Calculated properties

## Ni<sub>2</sub>Al<sub>3</sub> (space group P-3m1), Sc<sub>Ni</sub>
optB86b-vdW on r²SCAN geometries results
remark: not checked against measurements; may not be converged with the cell's size
defect formation energy of dissolved Sc, chemical potentials fixed by bulk Sc and bulk Ni: 3.21 eV

## Ti<sub>2</sub>CN (space group I4<sub>1</sub>/amd), Os<sub>Ti</sub>, an ordered alloy
PBEsol on r²SCAN geometries results
remark: not checked against measurements
defect formation energy of dissolved Os, chemical potentials fixed by bulk Os and bulk Ti: 4.53 eV

## gold dialuminide (space group Fm-3m), Li<sub>Al</sub>, rich limits set by the pure elements or spontaneous vacancies, ignoring other compounds
RPBE on r²SCAN geometries results
remark: not checked against measurements
Li impurity formation energy in the Au-rich limit, referenced to bulk Li: -0.64 eV
Li impurity formation energy in the Al-rich limit, referenced to bulk Li: -0.02 eV

## NbC (space group Fm-3m), interstitial N, most stable site, N taken from N2 gas
RPBE on rescaled r²SCAN geometries results
remark: not checked against measurements; the defect's cell may have distorted, which slightly raises its energy
solution energy without ZPE correction: 4.06 eV
zero-point-corrected dissolution energy (zero-point term from r²SCAN): 4.09 eV

## Ta2C (space group P-3m1), N trapped at a vacancy of C, N next to 6 Ta, including the vacancy's formation, N taken from NH3 with release of H2, removed C referred to the pure element
RPBE on rescaled r²SCAN geometries results
remark: not checked against measurements
solution energy without ZPE correction: 0.46 eV
zero-point-corrected dissolution energy (zero-point term from r²SCAN): 0.05 eV

## glassy GeO<sub>2</sub>, one He atom, at one cell's lowest site, centred 3.09 Å from the nearest atom of the undisturbed glass, closest contact He to O 3.08 Å
rev-vdW-DF2 on r²SCAN+rVV10 geometries results
remark: not checked against measurements; a learned potential made the glass
incorporation energy E<sub>inc</sub> (free-gas reference, negative means bound): -0.05 eV

## nickel disilicide (space group Fm-3m), N trapped at a vacancy of Si, N next to 3 Si and 1 Ni, including the vacancy's formation, N taken from NH3 with release of H2, removed Si referred to the pure element
RPBE on rescaled r²SCAN geometries results
remark: not checked against measurements
solution energy without ZPE correction: 3.07 eV
zero-point-corrected dissolution energy (zero-point term from r²SCAN): 2.68 eV

## an extra Ir atom in amorphous CaMgSi2O6, charge +2, Fermi level at mid-gap, mean over cells' lowest sites
HSE06 on r²SCAN geometries results
remark: not checked against measurements; a learned potential made the glass
solution energy referenced to the isolated Ir atom: -2.85 eV

## RuSi (space group Pm-3m), In on Ru's site, rich limits set by the pure elements or spontaneous vacancies, ignoring other compounds
PBEsol on r²SCAN geometries results
remark: not checked against measurements; may not be converged with the cell's size
In impurity formation energy in the Ru-rich limit, referenced to bulk In: 4.72 eV
In impurity formation energy in the Si-rich limit, referenced to bulk In: 3.80 eV

## TiAl3 (space group I4/mmm), interstitial P, most stable site, P next to 5 Al and 4 Ti, host Al displaced off the lattice sites, P taken from P2 gas
r2SCAN meta-GGA results
remark: not checked against measurements
solution energy without ZPE correction: 0.47 eV
heat of solution with zero-point correction: 0.50 eV

## Re (space group P63/mmc), Pd on Re's site
RPBE on r²SCAN geometries results
remark: not checked against measurements
dissolution energy of Pd, referenced to bulk Pd: 0.14 eV

## Ir interstitial in a-LaAlO<sub>3</sub>, charge -1, Fermi level at mid-gap, mean over cells' lowest sites
DD-PBE0 on r²SCAN geometries results
remark: not checked against measurements; a learned potential made the glass
solution energy referenced to the isolated Ir atom: -2.35 eV

## Pt interstitial in a-HfO<sub>2</sub>, charge +3, Fermi level at mid-gap, mean over cells' lowest sites
r²SCAN+rVV10 on r²SCAN geometries results
remark: not checked against measurements; a learned potential made the glass
E<sub>sol</sub> (ref. bulk Pt): 4.41 eV
solution energy referenced to the isolated Pt atom: -1.70 eV

## RuTi (space group Pm-3m), F trapped at a vacancy of Ru, F next to 1 Ru and 4 Ti, including the vacancy's formation, F taken from F2 gas, removed Ru referred to the pure element
RPBE on rescaled r²SCAN geometries results
remark: not checked against measurements
solution energy without ZPE correction: 0.30 eV
zero-point-corrected dissolution energy (zero-point term from r²SCAN): 0.33 eV

## ScAl (space group Pm-3m), In<sub>Sc</sub>, rich limits set by the pure elements or spontaneous vacancies, ignoring other compounds
RPBE on r²SCAN geometries results
remark: not checked against measurements
In impurity formation energy in the Sc-rich limit, referenced to bulk In: 1.30 eV
In impurity formation energy in the Al-rich limit, referenced to bulk In: 0.44 eV

## niobium(III) nitride (space group P-6m2), Zn<sub>Nb</sub>, rich limits set by the pure elements or spontaneous vacancies, ignoring other compounds
r2SCAN meta-GGA results
remark: not checked against measurements
Zn impurity formation energy in the Nb-rich limit, referenced to bulk Zn: 4.18 eV
Zn impurity formation energy in the N-rich limit, referenced to bulk Zn: 1.52 eV

## a-C:H (36% H) containing one added Ag atom, charge -1, Fermi level at mid-gap, mean over cells' lowest sites
HSE06 on r²SCAN geometries results
remark: not checked against measurements; the glass is a bond-switching model; the glass settled further in some cells
solution energy referenced to the isolated Ag atom: 0.73 eV

## tungsten silicide (space group I4/mmm), Hf<sub>W</sub>
r2SCAN meta-GGA results
remark: not checked against measurements; may not be converged with the cell's size
defect formation energy of dissolved Hf, chemical potentials fixed by bulk Hf and bulk W: 0.52 eV

## Co interstitial in a-SrTiO<sub>3</sub>, charge +1, Fermi level at mid-gap, mean over cells' lowest sites
r²SCAN+rVV10 on r²SCAN geometries results
remark: not checked against measurements; a learned potential made the glass
E<sub>sol</sub> (ref. bulk Co): 0.46 eV
solution energy referenced to the isolated Co atom: -4.43 eV

## Ir interstitial in a-GeSe, charge +1, Fermi level at mid-gap, mean over cells' lowest sites
r²SCAN+rVV10 on r²SCAN geometries results
remark: not checked against measurements; a learned potential made the glass
E<sub>sol</sub> (ref. bulk Ir): -0.67 eV
solution energy referenced to the isolated Ir atom: -8.25 eV

## single Sc impurity in OSG (SiCOH) with a CH3/Si ratio of 1, charge +1, Fermi level at mid-gap, mean over cells' lowest sites
r2SCAN meta-GGA results
remark: not checked against measurements; the glass is a bond-switching model
E<sub>sol</sub> (ref. bulk Sc): -0.26 eV
solution energy referenced to the isolated Sc atom: -4.27 eV

## Hf interstitial in a-Si<sub>3</sub>N<sub>4</sub>, charge +2, Fermi level at mid-gap, mean over cells' lowest sites
DD-PBE0 on r²SCAN geometries results
remark: not checked against measurements; a learned potential made the glass; the guest binds to a flaw of the glass in some cells
solution energy referenced to the isolated Hf atom: -5.96 eV

## an extra Ag atom in amorphous Si4O5N2, charge -1, Fermi level at mid-gap, mean over cells' lowest sites
r²SCAN+rVV10 on r²SCAN geometries results
remark: not checked against measurements; a learned potential made the glass
E<sub>sol</sub> (ref. bulk Ag): 2.14 eV
solution energy referenced to the isolated Ag atom: -1.03 eV

## Ti<sub>2</sub>AlC (space group P6<sub>3</sub>/mmc), Hf<sub>Ti</sub>
RPBE on r²SCAN geometries results
remark: not checked against measurements
defect formation energy of dissolved Hf, chemical potentials fixed by bulk Hf and bulk Ti: 0.26 eV